r2SCAN run on Ba2Pt2H (001) (Pmmn) finished: surface energy = 0.4 J/m²
r2SCAN run on Hf2Ga3 (Fdd2) finished: net moment = 0.0 μB per atom